Computed values

When a surface N atom (bonded to 4 Ta, and to Zr of the adsorbate; 0.2 Å above the adsorbate-free surface's top heavy atom) beside intact adsorbed Zr(NEtMe)4 on clean (100) facet of the cubic polymorph of TaN (distorted structure) (at a coverage of 0.65/nm²) is calculated with PBEsol ΔSCF on r2SCAN+rVV10 geometries (remark: its lab check passed, but had no case like this; the thin slab distorts; the surface is metastable, as it has a lower form; the slab is probably too thin, so it may be 0.4 eV off), the N 1s core-level binding energy relative to E$_{F}$ (calibrated against one experimental peak) is 397.94 eV and the XPS chemical shift of N 1s from the substrate component is -0.70 eV.

When an O atom (neighbours Zn at 1.95 Å (which has 5 O), Zn at 1.95 Å (4 O), Zn at 2.01 Å (5 O), In at 2.11 Å (5 O); 3.52 Å from the defect) at an O vacancy holding one H (charge +1; as H on metal; the missing O was bonded to 1 In and 3 Zn; nearest metals Zn at 1.7 Å, Zn at 2.0 Å, Zn at 2.3 Å, In at 2.8 Å and In at 3.1 Å) in a-InZnO (In:Zn = 1:2) is calculated with DFT (r2SCAN) (remark: such values missed their lab check; a learned potential made the glass; includes a lasting rearrangement of the glass), the C_Q (e²qQ/h) of ¹⁷O is -2.35 MHz and the electric field gradient asymmetry parameter is 0.83.